Task: estimate the GGA-PBEsol result for VTaZnO6 (P1) (+1% (001) biaxial strain) (remark: without LO-TO splitting).
Answer: ω_max(Γ) 975 1/cm